Computed values

Task: estimate the DFT (r2SCAN) result for Pca2₁ HfO2 with 6.25% Gd on cation sites, compensated by vacancies on 1.56% of O sites ((001) thin film under +1% epitaxial strain, equal biaxial, one Hf30Gd2O63 SQS supercell, single-domain, Cartesian 1 along the longest lattice vector of the polar cell, 3 along +P with fluorite as the zero of polarization) (remark: not checked against measurements).
Answer: C11 298 GPa, C22 378 GPa, C33 371 GPa, C23 117 GPa, C13 86 GPa and C12 106 GPa

Q: What does HSE06 ΔSCF on r2SCAN geometries give for the Si–C complex (Si_{Ge}–C_{Ge}) in diamond-cubic Ge (at the measured lattice, charge 0, atom: Si with 1 C at 1.98 Å and 3 Ge at 2.46 Å, part of the defect) (remark: such values missed their lab check; one k-point can split like atoms by about 0.3 eV; the frozen core may make Si's shifts 10 to 20% too large)?
A: The Si 2p XPS chemical shift vs. Si on the Ge site (q = 0) is 0.53 eV.

Task: estimate the optB88-vdW//rev-vdW-DF2 result for a (10-11)-oriented VSi2 surface (P6222) (outer planes as cut: Si/Si2/Si/VSi at depths of 0.0/0.6/1.2/1.7 Å) (remark: not checked against measurements).
Answer: E_vac − E_F 5.2 eV
Experiment gives VSi2 (P6222) a work function of 3.2 eV (298 K).

Task: estimate the scalar-relativistic r2SCAN result for a two-atom system of uncharged Ag and I in free space (best candidate found for the electronic ground state).
Answer: E(next) − E(lowest) for the electron configurations found at R = 0.35 Å 0.49 eV, E(next) − E(lowest) for the electron configurations found at R = 0.4 Å 0.45 eV, E(next) − E(lowest) for the electron configurations found at R = 0.45 Å 0.96 eV, E(next) − E(lowest) for the electron configurations found at R = 0.6 Å 0.35 eV, E(next) − E(lowest) for the electron configurations found at R = 0.7 Å 0.15 eV and E(next) − E(lowest) for the electron configurations found at R = 0.8 Å 0.10 eV

Task: estimate the r2SCAN on HSE06 geometries result for the F–N complex (F_{i}–N_{O}) in bixbyite In2O3 (Ia-3) (charge -1, spin 1/2, about C1 symmetry, nucleus: F with 4 In at 2.22 to 2.41 Å and 4 O at 2.44 to 2.53 Å, part of the defect, 4.14 Å from the atom with the most spin) (remark: a lower, rearranged state exists).
Answer: atomic spin population (Voronoi partitioning) -0.001 electrons

Task: estimate the optB88-vdW//rev-vdW-DF2 result for CH2CNH surface species on a TaSi2(10-12) slab with silicon termination (remark: the same calculation in rev-vdW-DF2 missed its lab check).
Answer: binding energy to the surface (negative if bound) -2.41 eV and formation energy referenced to gas-phase CH4, NH3 and H2 1.82 eV

Task: estimate the r2SCAN-D4//ωB97X-D3(BJ) result for the gas-phase dissociative electron attachment e⁻ + (SiMe2OMe)2O → CH3Si(O)(CH3)OSi(CH3)2OCH3⁻ + CH3 (parent molecule: 1,3-dimethoxytetramethyldisiloxane) (remark: not checked against measurements).
Answer: minimum energy thermochemically required for the reaction at 0 K 0.37 eV

Q: What does RPBE ΔSCF on r2SCAN+rVV10 geometries give for an S atom (in CH3S; bonded to C, and to 3 Mo of the surface) of reacted MeSH (split into CH3S (on Mo) and H (on Mo)) on O-covered Mo(110) (0.50 ML, threefold sites, 2×1) (at a coverage of 0.89/nm²) (remark: not checked against measurements; other products may be lower)?
A: The core-level S 2p3/2 binding-energy shift (relative to S bonded to H and C in gaseous MeSH, after adding the adsorbate-free surface's work function) is -2.18 eV.

Task: estimate the transition-state theory on rev-vdW-DF2//r2SCAN+rVV10 result for the reaction O-H* + Mo(MeCp)(CO)2(NO) → O-Mo(CO)2(NO)* + MeCpH (Mo(MeCp)(CO)2(NO) = dicarbonyl(methylcyclopentadienyl)(nitrosyl)molybdenum) at a full inhibitor layer of aniline (bound by aniline + OH* → C6H6N* + H2O; 4.5 per nm²), less one molecule per cell, on amorphous Al2O3 surface with an OH density of 7.2 nm⁻² (supercell area 1.11 nm², p_gas = 10 Pa) (remark: not checked against measurements; from a constrained structure, not a true saddle; one patch of a glass that a learned potential made; the final products' energy is unknown; the slab has a lower form; with estimated vibrations).
Answer: log10 of net reaction events per site per second at 150 °C, disregarding competing reactions -55.2, log10 of net reaction events per site per second at 250 °C, disregarding competing reactions -45.1 and log10 of net reaction events per site per second at 350 °C, disregarding competing reactions -38.2

Q: What does DFT (r2SCAN) give for a self-supporting film (orientation (110), thickness 0.27 nm) of Rh (Fm-3m) (2 ML thick)?
A: The N(E_F) is 1.21 states/(eV atom).

Task: estimate the rev-vdW-DF2 result for a single Ir adatom on Si(111), with one Cl on each top Si atom (remark: the same calculation in r2SCAN+rVV10 missed its lab check on metal adatoms; it lies within the top layers, so is no ordinary adatom).
Answer: adatom adsorption energy, E_ads = E(slab+atom) − E(slab) − E(atom) -5.787 eV

Task: estimate the ωB97X-D3(BJ) result for gaseous RhH(CO)4⁻ (doublet, rearranged, anion of: tetracarbonylhydridorhodium).
Answer: internuclear separation R(Rh–H) 2.718 Å and shortest Rh–C interatomic distance 1.898 Å

Task: estimate the hybrid DFT (HSE06) result for a N vacancy in w-AlN (total magnetic moment 0 μB for q = +1 and 1 μB for q = 0).
Answer: (+/0) charge transition level above the VBM 4.24 eV and (+/0) charge transition level below the CBM 1.35 eV

Q: What does B2GP-PLYP-D3(BJ)//ωB97X-D3(BJ) give for the gas-phase dissociative electron attachment e⁻ + Fe(acac)2 → Fe(acac) + acac⁻ (acac: acetylacetonato) (remark: not checked against measurements; a ground state's spin is unsure)?
A: The minimum energy thermochemically required for the reaction at 0 K is 2.14 eV.

Task: estimate the DFT (r2SCAN) result for an O atom (bonded to 2 In and 1 Ga; 3.35 Å from the defect) at interstitial H (charge -1; as a hydroxyl; nearest metals Zn at 2.4 Å, Ga at 2.5 Å, In at 2.6 Å, In at 2.7 Å and In at 2.8 Å) in amorphous In-Ga-Zn oxide (In:Ga:Zn = 5:1:3) (remark: such values missed their lab check; a learned potential made the glass; metals trap two of the electrons, and in HSE06 such forms are almost never as stable as charge +1).
Answer: C_Q(¹⁷O) 4.95 MHz and quadrupolar asymmetry parameter η_Q 0.32

Task: estimate the rev-vdW-DF2 result for an ordered monolayer of the thiol C11H24OS (R-SH → RS* + ½ H2, R = 11-hydroxyundecyl) on bare W(110) (3.54 molecules per nm², 1 per cell) (remark: this kind of calculation missed its lab check; such changes were mostly too negative).
Answer: work function shift relative to the uncoated surface -2.62 eV

Q: What does LAK on r2SCAN geometries give for an O atom (bonded to 2 Ga and 1 Zn at 1.82 to 1.92 Å) in amorphous indium gallium zinc oxide with an atomic ratio of In:Ga:Zn = 2:1:2 (pristine structure from quench run 1) (remark: such values missed their lab check; a learned potential made the glass)?
A: The C_Q(¹⁷O) is 5.09 MHz.

Q: What does optB88-vdW//rev-vdW-DF2 give for the (213) surface of MoSi2 (I4/mmm) (axes: 3.2 × 3.2 × 7.9 Å) (remark: not checked against measurements)?
A: The E_vac − E_F is 4.4 eV.
In experiments on MoSi2 (I4/mmm), the work function is 4.73 eV.

Task: estimate the DFT (PBEsol) result for Ba2NiSi3 (P-62m) (after r2SCAN structural relaxation).
Answer: areal ballistic conductance for transport normal to the (0001) plane 0.411 ×10¹⁵ S/m², areal ballistic conductance for transport normal to the (10-10) plane 0.148 ×10¹⁵ S/m², areal ballistic conductance for transport normal to the (11-20) plane 0.148 ×10¹⁵ S/m² and areal ballistic conductance for transport normal to the (10-11) plane 0.392 ×10¹⁵ S/m²

Q: What does HSE06 on r2SCAN+rVV10 geometries give for a free-standing (100) slab of nonpolar orthorhombic (Pbcn) HfO2 with 6 cation layers (orientation given for a 4.9 × 5.7 × 5.2 Å bulk cell, each surface carrying 2 adsorbed H2O per 30 Å²) (remark: not checked against measurements; sensitive to the arrangement of H)?
A: The absolute vacuum-level difference between the two surfaces is 0.00 eV and the change in ionization potential relative to the bare film (from the bulk VBM, averaged over both surfaces) is -0.54 eV.

Q: What does ωB97M-V//ωB97X-D3(BJ) give for GeH3F⁺(g) dissociating from its rearranged geometry to GeH3(g) and F⁺(g) (remark: not checked against measurements)?
A: The ΔE of dissociation at 0 K is 12.71 eV.

Q: What does rev-vdW-DF2//r2SCAN+rVV10 give for HfCl4 adsorbed on a full inhibitor layer of (dimethylamino)trimethylsilane (bound by SiMe3(NMe2) + H* → SiC3H9* + C2H7N; 0.7 per nm²) on SiOCH model surface of methylated a-SiO2 (2.8 Si-CH3/nm², 1.4 OH/nm²) (in-plane cell area 1.45 nm²) (remark: not checked against measurements; one patch of a glass that a learned potential made; the slab may have a lower form)?
A: The adsorption energy of the intact molecule, negative when bound is -0.41 eV.

Q: What does B2GP-PLYP-D3(BJ)//ωB97X-D3(BJ) give for electron-impact ion-pair formation of Ca⁺ and H⁻ from gas-phase CaH (remark: not checked against measurements)?
A: The minimum energy thermochemically required for the reaction at 0 K is 7.07 eV.

Task: estimate the scalar-relativistic LDA result for an isolated pair of neutral Sr and Zr atoms (lowest electronic state found, relative to the separate atoms) (remark: not checked against measurements).
Answer: interaction energy ΔE_int at 0.3 Å 9461.8 eV, interaction energy ΔE_int at 0.35 Å 6309.4 eV, interaction energy ΔE_int at 0.4 Å 4427.9 eV, interaction energy ΔE_int at 0.45 Å 3229.2 eV, interaction energy ΔE_int at 0.5 Å 2310.6 eV and interaction energy ΔE_int at 0.6 Å 1255.6 eV

Task: estimate the LAK on r2SCAN geometries result for a Ga atom (neighbours O at 1.82, 1.82, 1.89 and 1.89 Å; nearest metal Zn at 2.90 Å; 4.36 Å from the defect) at interstitial H (charge 0; as H on metal; nearest metals Zn at 1.8 Å, In at 2.2 Å, In at 3.0 Å, Zn at 3.1 Å and Zn at 3.3 Å) in InGaZnO4 in a low-density amorphous state at 5.53 g/cm³ (remark: a learned potential made the glass; the structure isn't a minimum in HSE06; this form is never the stable one in HSE06).
Answer: integrated s spin density within the atom's PAW sphere 0.001 electrons, p spin population ρ_p inside the atom's PAW sphere 0.002 electrons and l = 2 spin population in the atom's PAW augmentation sphere 0.001 electrons

Task: estimate the B2GP-PLYP-D3(BJ)//ωB97X-D3(BJ) result for the gas-phase dissociation MnO(OH) → MnO + OH (remark: not checked against measurements).
Answer: BDE(0 K) 3.87 eV

Task: estimate the PBE0-D3(BJ)//ωB97X-D3(BJ) result for the gas-phase dissociative electron attachment e⁻ + Rh(CO)(PF3) → Rh(PF3)⁻ + CO (remark: not checked against measurements).
Answer: minimum energy thermochemically required for the reaction at 0 K 0.36 eV

Q: What does scalar-relativistic LDA give for a two-atom system of uncharged Se and Sb in free space (pair energy minus the sum of the isolated-atom energies, lowest state found) (remark: not checked against measurements)?
A: The interaction energy ΔE_int at 2.2 Å is -4.264 eV.

Task: estimate the rev-vdW-DF2 result for CCHCH(O)CHCCC adsorbed on the Ru (10-11) facet.
Answer: shortest adsorbate-to-substrate C–Ru bond distance 2.02 Å, shortest adsorbate-to-substrate O–Ru bond distance 2.05 Å, longest C–C bond in the adsorbed species 1.53 Å and C-O bond length of the adsorbed species 1.46 Å

Q: What does PBEsol on HSE06 geometries give for N incorporated on the O sublattice in baddeleyite (ZrO2) (charge 0, spin 1/2, on the O site with 3 Zr at a mean 2.09 Å, about C1 symmetry, nucleus: Zr with 6 O at 2.07 to 2.28 Å and 1 N at 2.12 Å, 2.12 Å from the atom with the most spin) (remark: this charge is never the stable one; the isotropic part lacks core polarization)?
A: The Zr-91 spin-dipolar hyperfine constant A_dip (A∥ = A_iso + 2A_dip) is -1.67 MHz.

Q: What does vdW-DF2 give for Si(OEt)4 adsorbed on bare TiN(100) (adsorbed without dissociation, 0.86/nm²) (remark: the same calculation in r2SCAN+rVV10 missed its lab check)?
A: The ΔE_ads (negative means binding) is -1.30 eV.

Q: What does DFT (r2SCAN) give for N on the Ga site in wurtzite GaN (P63mc) (charge 0, C3v symmetry, local vibrational mode: the highest of 4 found about its light atoms) (remark: the structure may be metastable in r2SCAN; further local modes may be missing; may depend on the cell's size and k-points; may lie within the host's longitudinal optical band)?
A: The fraction of the mode's kinetic energy localized on the defect's N atom is 0.29, the kinetic energy fraction of the mode localized on a N atom near the defect is 0.21, the share of the mode's kinetic energy (on an N 1.55 Å from the defect's N, the highest in share of 3 such) is 0.15, the share of the mode's kinetic energy (on an N 1.55 Å from the defect's N, the 2nd highest in share of 3 such) is 0.15, the share of the mode's kinetic energy (on an N 1.55 Å from the defect's N, the 3rd highest in share of 3 such) is 0.14 and the vibration angle of the defect's N atom with respect to the c-axis is 2 deg.